Simulation summary

Pd4Au5 (Immm) by DFT (PBEsol) → density of states N(E) averaged over approximately E_F ± 0.2 eV 0.598 states/eV per atom, Voigt–Reuss–Hill shear modulus 46.68 GPa, Hill Young's modulus E_H 129.4 GPa, Poisson's ratio ν_H in the Hill approximation 0.386, v_L (polycrystal) 3.910 km/s, transverse wave speed c_T in a polycrystalline solid 1.687 km/s
(010)-oriented Cs2Cd2SPo2 surface (C2/m), 9.4-Å-thick slab by HSE06 hybrid DFT → mean nearest-neighbour (NN) spacing 2.894 Å, slab thickness between the outermost nuclei 7.923 Å, separation of the closest pair of atoms 2.430 Å
Ti2GaN MAX phase, vanadium-for-gallium substitution, 1 out of 8 by DFT (PBEsol) → density of states N(E) averaged over approximately E_F ± 0.4 eV 0.514 states/eV per atom, spin polarisation in the vicinity of the Fermi level -3.91 %, total spin moment per cell 1.037 μ_B, maximum local spin moment 0.888 μ_B
NaAg3Te4O14 (C2/m) by r2SCAN meta-GGA → mean atomic volume 12.7 Å^3/atom